First-principles data

At the PBEsol on r²SCAN geometries level, an excess Sn atom in non-crystalline InGaZnO4 (charge +4, mean over cells) (remark: not checked against measurements; a learned potential made the glass; a lower path may be missing) shows an activation barrier for moving 10 Å from the ground-state site of 3.03 eV.

According to PBEsol on r²SCAN geometries, an extra Co atom in amorphous Na2Si2O5 (charge +2, mean over cells) (remark: not checked against measurements; a learned potential made the glass; a lower path may be missing) has an activation barrier for moving 10 Å from the ground-state site of 2.06 eV.

At the HSE06 on r²SCAN geometries level, an extra Mo atom in amorphous ZnSnO3 (charge +5, mean over cells) (remark: not checked against measurements; a learned potential made the glass; charge or spin leaves the guest in some cells; an electronic state is unsure; a saddle is unconfirmed; a lower path may be missing) shows an activation barrier for moving 10 Å from the ground-state site of 8.04 eV.

According to DD-PBE0 on r²SCAN geometries, an Rh atom added to borophosphosilicate glass (3 B : 2 P : 14 Si) (charge 0, mean over cells) (remark: not checked against measurements; the glass is a bond-switching model) has an activation barrier for moving 10 Å from the ground-state site of 1.35 eV.

At the r²SCAN+rVV10 on r²SCAN geometries level, interstitial Mo in densified vitreous SiO2 (charge 0, mean over cells) (remark: not checked against measurements; the glass is a bond-switching model) shows an activation barrier for moving 10 Å from the ground-state site of 2.38 eV.

At the DD-PBE0 on r²SCAN geometries level, an extra Ag atom in organosilicate glass (SiCOH) with CH2 as a quarter of its bridges (charge +1, mean over cells) (remark: not checked against measurements; the glass is a bond-switching model) shows an activation barrier for moving 10 Å from the ground-state site of 0.74 eV.

At the DD-PBE0 on r²SCAN geometries level, one extra Mn atom in porous carbon-doped silicon oxide (SiCOH) with two methyl groups for each three Si (charge +1, mean over cells) (remark: not checked against measurements; the glass is a bond-switching model; a lower path may be missing) shows an activation barrier for moving 10 Å from the ground-state site of 0.68 eV.

According to PBEsol on r²SCAN geometries, an excess Ir atom in non-crystalline Zr2Al2O7 (charge 0, mean over cells) (remark: not checked against measurements; a learned potential made the glass) has an activation barrier for moving 10 Å from the ground-state site of 2.14 eV.

According to r²SCAN+rVV10 on r²SCAN geometries, an extra Co atom in amorphous Hf2Si2O5N2 (charge +2, mean over cells) (remark: not checked against measurements; a learned potential made the glass) has an activation barrier for moving 10 Å from the ground-state site of 2.35 eV.

At the HSE06 on r²SCAN geometries level, an extra Ni atom in amorphous Y2O3 (charge +1, mean over cells) (remark: not checked against measurements; a learned potential made the glass; a lower path may be missing) shows an activation barrier for moving 10 Å from the ground-state site of 2.42 eV.

At the r²SCAN level, an extra Ca atom in amorphous ZrO2 (charge +2, mean over cells) (remark: not checked against measurements; a learned potential made the glass; a lower path may be missing) shows an activation barrier for moving 10 Å from the ground-state site of 4.14 eV.

According to r²SCAN+rVV10 on r²SCAN geometries, an excess W atom dissolved in fluorosilicate glass (SiOF) at 7% F (charge 0, mean over cells) (remark: not checked against measurements; the glass is a bond-switching model; a lower path may be missing; an electronic state is unsure) has an activation barrier for moving 10 Å from the ground-state site of 2.88 eV.